First-principles data

1. Al[CH₃CH(CH₂)CH₃]3 adsorbate on CoAl(110) with mixed Al/Co termination: rev-vdW-DF2 (remark: some starts fell apart, so it may be short-lived) longest C-H bond length within the adsorbate 1.18 Å
2. non-crystalline InGaZnO₄ formed by cooling at 270 kelvin per picosecond, Zn atom (bonded to 4 O at 1.95 to 2.02 Å), quenched structure 3, no defects: LAK on r2SCAN geometries (remark: such values missed their lab check; a learned potential made the glass) quadrupole coupling C_Q of ⁶⁷Zn -21.5 MHz
3. near-interface Al dangling bond back-bonded to three N for Si₃N₄ on polar Al₀.₂₅Ga₀.₇₅N faces, 0.7 Å into the Al0.25Ga0.75N from interface 1, the metal face, (0001), of Al0.25Ga0.75N against Si3N4, total charge 0, reaction: among the atoms of Al-H + HF, a step that breaks Al-H and N-H and forms H-H: r2SCAN+rVV10 + transition-state theory with a kT/h prefactor (remark: one path at one site in one model; a more direct path may be much lower; not checked against measurements) log10 of the zero-point-corrected forward rate per second (at 125 °C) 11.0, log10 of the zero-point-corrected forward rate per second (at 400 °C) 12.0, log10 of the zero-point-corrected reverse rate per second (at 125 °C) 7.9, log10 of the zero-point-corrected reverse rate per second (at 400 °C) 10.2
4. the reaction CH3NC(CH3)O* → CH3NC(CH2)O* + H* on Ru(10-11): optB88-vdW//rev-vdW-DF2 (remark: not checked against measurements) reaction energy (each species adsorbed separately) -0.17 eV
5. Pt ad-cluster of 4 atoms on Cu(111), most stable isomer lying flat on the surface: r2SCAN+rVV10 shortest Pt-Pt distance within the cluster 2.53 Å, shortest distance to a surface Cu atom 2.45 Å, net Bader charge on the cluster -1.22 e, net Hirshfeld spin moment on the cluster 0.9 μB, adhesion energy against the free cluster frozen in this shape (positive if bound) 11.20 eV
6. gas-phase reaction SiH3(NiPr2) → SiH4 + iPrN=CMe2: CCSD(T)//PBE0-D3(BJ) (remark: not checked against measurements) activation enthalpy at 298 K (one step) 296.6 kJ/mol
7. amorphous SiO₂ surface with 4.1 OH groups per nm², band of the Si-O stretch of OH bonded to Si (mixed with the motion of the slab's own bonds; bend of OH bonded to Si; one mode per cell) at the reacting site after the step O-H* + SiHCl3 → O-SiHCl2* + HCl, in-plane cell area of 1.5 nm²: PBEsol (remark: not checked against measurements; one small patch, and a learned potential made the glass; the product may have lower forms; less sure, as it couples to atoms that were held) infrared intensity (per cell, field normal to the surface) 0.5 km/mol
8. substrate-free HfO₂ film 3 cation layers thick, cut parallel to the (101) plane of the tetragonal P42/nmc crystal, indexed with a = 3.6 Å, b = 3.6 Å, c = 5.2 Å, slab cell relaxed in plane, per-area values normalized to the as-cut area, no adsorbates: r2SCAN+rVV10 (remark: not checked against measurements; the film left that phase as it relaxed, and what it became depends on the search) spacing between cation layers 1 and 2 (counted from the surface, mean of both faces) 3.021 Å
9. the gas-phase ligand exchange NbBr5 + AlI3 → NbBr4I + AlBrI2: collision-limit rate theory on ωB97M-V//ωB97X-D3(BJ) (remark: not checked against measurements; no saddle was found, and the real rate may be far lower) log10 of an upper bound on the rate constant in cm³ molecule⁻¹ s⁻¹ (100 °C, high-pressure limit) -9.9, log10 of an upper bound on the rate constant in cm³ molecule⁻¹ s⁻¹ (200 °C, high-pressure limit) -9.8, log10 of an upper bound on the rate constant in cm³ molecule⁻¹ s⁻¹ (300 °C, high-pressure limit) -9.8, log10 of an upper bound on the rate constant in cm³ molecule⁻¹ s⁻¹ (400 °C, high-pressure limit) -9.7
10. clean Si(111)-2×2 with adatoms, band of the Si-C stretch of CH3 bonded to Si (mixed with the wag of SiH2 bonded to C and Si; one mode per cell) at the reacting site after the step SiH3CH3(g) → SiH2CH3* + H* (at an adatom and the nearest rest atom (bare Si and bare Si)), in-plane cell area of 1.5 nm²: PBEsol (remark: not checked against measurements; the product may have lower forms; rough, from few k-points) infrared intensity (per cell, summed over both in-plane directions) 19 km/mol
11. adsorbate-free Mo(110), surface Mo atom (bonded to 10 Mo, and to Cl of the adsorbate; level with the adsorbate-free surface's top heavy atom; one of 6 alike) beside intact adsorbed MoCl5, coverage 0.89 × 10¹⁴ cm⁻²: r2SCAN ΔSCF on r2SCAN+rVV10 geometries (remark: its lab check passed, but had no case like this; may be in another magnetic state; at best metastable, as a reacted form is lower) core-level Mo 3d5/2 binding energy (from the Fermi level, calibrated to one measured line) 227.72 eV, core-level Mo 3d5/2 binding-energy shift (relative to the substrate's own line) -0.18 eV, initial-state part of the Mo 3d5/2 shift (relative to the substrate's own line) -0.01 eV, final-state (screening) part of the Mo 3d5/2 shift (relative to the substrate's own line) -0.17 eV
12. isolated Co atom on substrate-free 1H-MoTe₂ single layer with a through-thickness Te divacancy, one Te atom missing from each face at the same lateral site, transition-state structure for through-plane migration across the sheet: r2SCAN+rVV10 distance from the sheet's mid-plane 0.96 Å, Bader charge of Co -0.26 e, Hirshfeld moment of Co 1.62 μB, net spin moment 1 μB, shortest Co-Mo distance 2.32 Å, deformation energy of the sheet 1.77 eV
13. amorphous In-Ga-Zn oxide (In:Ga:Zn = 2:1:3), In atom (bonded to 5 O; 2.67 Å from the defect) at interstitial H (charge +1; as a hydroxyl; nearest metals Zn at 2.5 Å, In at 2.7 Å, In at 2.7 Å, In at 2.7 Å and Zn at 2.9 Å): r2SCAN (remark: such values missed their lab check, which had only other elements; a learned potential made the glass; includes a lasting rearrangement of the glass) quadrupole coupling C_Q of ¹¹⁵In -291 MHz, field-gradient asymmetry η 0.65
14. TiN(100) (clean surface), MoO2Cl2 adsorbed on a full inhibitor layer of 3-hexyne (bound by hexyne → C6H9* + ½ H2; 2.8 per nm²), less one molecule per cell,, A = 1.78 nm² per cell: r2SCAN+rVV10 (remark: not checked against measurements; its electronic state is in doubt) molecular adsorption energy (negative if bound) -4.27 eV
15. the gas-phase reaction NbCl4(OtBu) → NbCl4 + OtBu: ωB97M-V//PBE0-D3(BJ) (remark: not checked against measurements) bond dissociation enthalpy at 298 K 322.3 kJ/mol, Gibbs energy of reaction at 298 K and 1 bar 268 kJ/mol, Gibbs energy of reaction at 500 K and 1 bar 229 kJ/mol, Gibbs energy of reaction at 700 K and 1 bar 191 kJ/mol
16. ring cleavage of surface-bound cyclo[CCHCHCHCH] to give the open-chain species CHCHCHCHC* on Ir(211): optB88-vdW//rev-vdW-DF2 (remark: not checked against measurements) reaction energy (each species adsorbed separately) -0.29 eV
17. formation of the AsO(OH)⁺/O⁻ ion pair in electron collisions with free AsO₂(OH) molecules: r2SCAN-D4//ωB97X-D3(BJ) (remark: not checked against measurements) thermochemical threshold energy at 0 K 11.94 eV
18. gas-phase ion-pair formation e⁻ + SiMe(OEt)3 → Si(OEt)3⁺ + CH3⁻ + e⁻: B2GP-PLYP-D3(BJ)//ωB97X-D3(BJ) (remark: not checked against measurements) thermochemical threshold energy at 0 K 9.81 eV
19. W (tungsten) [Im3̄m, no. 229], copper as a solute on the (110) face, Cu incorporated in the step-edge row by replacing one W, Cu–Cu spacing 8.2 Å along the step, steps running along [11̄1] between 11.6 Å terraces on non-reconstructed vicinal (5 4 1̄): PBEsol height above the unrelaxed step edge -0.21 Å, offset from the unrelaxed step edge towards the lower terrace -0.13 Å, shortest Cu-W distance 2.52 Å
20. gaseous InMe(OEt)⁻, singlet, anion of: ethoxo(methyl)indium: ωB97X-D3(BJ) In-C distance (center to ligand) 2.294 Å, In-O distance 2.134 Å, C-In-O angle 96 degrees
21. substrate-free ZrO₂ film 8 cation layers thick, cut parallel to the (1̄01) plane of the monoclinic P21/c crystal, 35 Å² surface cell, 1 O swapped for NH on each of the top and bottom faces: one-shot HSE06 on r2SCAN+rVV10 orbitals and geometries (remark: not checked against measurements) surface energy (mean of both faces, relative to the crystal and free NH3 and H2O at 0 K) 1.8 J/m², energy relative to the bulk monoclinic (P21/c) phase and free NH3 and H2O at 0 K 498.1 meV per cation, energy change from the bare film (per O replaced by NH, taking up NH3 and giving off H2O, negative if favorable) 0.966 eV